DFT results

crystal  case  theory  remark  desorption energy of the gaseous product [eV]
clean TiN(100)  etch step *NH2 + *NH → *N + NH3(g) (NH3 forming from NH2 and a neighbouring NH; once the site has reacted with 3 HF), 1.16 nm² surface cell  r²SCAN+rVV10  not checked against measurements; a better way to the gas may need less; the reference surface relaxed to a lower form  1.62
Si(111) surface with each topmost Si atom capped by a single CH₃  etch step (*Si)3Si(CH3) + HF(g) + H2O(g) → (*Si)2SiF(CH3) + *SiH + H2O(g) (HF breaking the Si-Si back bond, with H2O as the proton's relay), 1.15 nm² surface cell  RPBE//r²SCAN+rVV10  not checked against measurements; a better way to the gas may need less  -0.04
m-ZrO₂(1̄11) carrying 2.3 terminal OH/nm², 2.3 bridging OH/nm² and 2.3 H₂O/nm²  reaction O-H* + ZrCp(NMe2)3 → O-Zr(C5H5)(NMe2)2* + HNMe2 (first ligand exchange), 1.33 nm² surface cell  RPBE//r²SCAN+rVV10  not checked against measurements; includes a rearrangement after desorption  -1.30
NH₂/H-terminated AlN(101̄0), with one NH₂ per surface Al and one H per surface N  reaction N-H* + N-Ta(NH2)4* → (N)2Ta(NH2)3* + NH3 (condensation; following N-H* + TaCl5 → N-TaCl4* + HCl and then N-TaCl4* + NH3 → N-TaCl3(NH2)* + HCl and then N-TaCl3(NH2)* + NH3 → N-TaCl2(NH2)2* + HCl and then N-TaCl2(NH2)2* + NH3 → N-TaCl(NH2)3* + HCl and then N-TaCl(NH2)3* + NH3 → N-Ta(NH2)4* + HCl; the grafted Ta is bonded to one N of the surface), 0.93 nm² surface cell  HSE06-D3(BJ)//r²SCAN+rVV10  not checked against measurements; a surface group had already gained or lost an atom, unlike in the equation; the starting fragment isn't quite the equation's  0.99
bare (001) face of beta-phase Mo₂N  etch step *Mo + *NH2 + HF(g) → *Mo-F + NH3(g) (HF turning NH2 into NH3; once the site has reacted with 2 HF), 1.44 nm² surface cell  RPBE//r²SCAN+rVV10  not checked against measurements; a better way to the gas may need less; its electronic state is in doubt; r2SCAN+rVV10's magnetism here may be an artefact; the surface is metastable, as it has a lower form  1.13
α-cristobalite SiO₂(101) slab with 4.9 single Si–OH groups per square nanometer of surface  reaction O-SiMe(NMe2)2* + H2O → O-SiMe(NMe2)(OH)* + HNMe2 (co-reactant's ligand exchange; following O-H* + SiMe(NMe2)3 → O-SiMe(NMe2)2* + HNMe2; the grafted Si is bonded to one O of the surface), 1.63 nm² supercell  HSE06-D3(BJ)//r²SCAN+rVV10  not checked against measurements; includes a rearrangement after desorption; the by-product is still bonded  -0.38
adsorbate-free m-WO₃(001)  etch step *OH + *OH → *O + H2O(g) (H2O forming from OH and a neighbouring OH; once the site has reacted with 2 HF), 1.08 nm² surface cell  ωB97M-V//r²SCAN+rVV10  not checked against measurements; a better way to the gas may need less  2.25
β-Si₃N₄(0001) with NH₂ and NH coverages of 6.0 and 6.0 nm⁻²  etch step (*N)2SiF2 + HCl(g) + NH3(g) → (*N)SiClF2 + *NH + NH3(g) (HCl breaking the Si-N back bond, with NH3 as the proton's relay; once the site has reacted with 1 HF; the site also has a dative bond to *NH2), 1.50 nm² surface cell  r²SCAN+rVV10  not checked against measurements; a better way to the gas may need less; other bonds change too  -0.01